| Compound | Case | Theory | Remark | Adsorption energy with surface reaction, referenced to the gas-phase molecule (exothermic negative) [eV] |
|---|---|---|---|---|
| Zr(NEt2)4 adsorbed on α-cristobalite SiO2(101) with 4.9 single silanols per nm² | coverage 0.61 per nm², reacted: ZrC16H42N4 (with H2 from the surface, on O) | r2SCAN+rVV10 | this method missed its lab check; other products may be lower | -2.56 |
| HCOOH on a Si(100)-(2×1) slab whose dimer atoms each carry one H | coverage 0.85 per nm², reacted: CH3O2 (with H from the surface, on Si) | HSE06-D3//r2SCAN+rVV10 | not checked against measurements; other products may be lower | -1.15 |